Calculated properties

GeSe3 in Pna21, orthorhombic was studied in r2SCAN+rVV10, where its magnetic moment per atom equals 0.00 μB/atom.